First-principles data

With HSE06 on r2SCAN geometries, we obtain for InGaZnO4 (R3m) containing 3.1×10²¹ cm⁻³ of Se_O defects (6.25% of O sites) (crystal with Ga and Zn in separate layers, periodic array of neutral dopants, site beside 1 Ga and 3 Zn, at the undoped r2SCAN lattice, site symmetry 3m, no spin-orbit coupling) (remark: not checked against measurements; another form is close in energy, and other methods may prefer it; the valence band edge is ill-defined) a calculated mean energy of the second-lowest Se p level in the gap (above the valence band edge) of 0.880 eV, a calculated bottom of the second-lowest Se p level in the gap (above the valence band edge) of 0.830 eV, a calculated top of the second-lowest Se p level in the gap (above the valence band edge) of 0.990 eV, a filling of the second-lowest Se p level in the gap of 100 % and a share on Se of the second-lowest Se p level in the gap of 38 %.